Computed values

Ba2IrAu (space group R3m), +2.4% biaxial strain in the (0001) plane; mTASK; average band velocity magnitude at E<sub>F</sub> 2.276 10⁵ m/s
Np2Pd2In (space group P4/mbm); CHGNet 0.3.0 (machine-learned potential) (remark: not the ground state; doubtful: it relaxed to a cell whose proportions differ from the given one's by over 8%); shear modulus (VRH average) 14.08 GPa; isotropic Young's modulus in the Voigt–Reuss–Hill (VRH) scheme 40.21 GPa; C<sub>11</sub> 106.7 GPa; C<sub>12</sub> 85.00 GPa; C<sub>13</sub> 86.56 GPa; C<sub>33</sub> 105.8 GPa
YRu (space group Pm-3m, #221), ε_[111] = -1.5%, uniaxial; AM05; DOS near E<sub>F</sub> (about ±0.2 eV) 0.906 states/eV per atom; average band velocity magnitude at E<sub>F</sub> 5.327 10⁵ m/s; strain energy per atom 1.258 meV atom⁻¹; uniaxial stress (+ tensile, − compressive) -1.526 GPa
TiNbRh<sub>6</sub>Ga<sub>4</sub> (space group Cmmm, #65); PET-MAD-S 1.6 (machine-learned potential) (remark: without LO-TO splitting); top zone-centre optical mode 253 cm-1